DFT results

When Mg6ZnGa2 (P-62m) is calculated with HSE (remark: without LO-TO splitting), the highest-frequency Γ mode without LO–TO splitting is 249 cm^-1.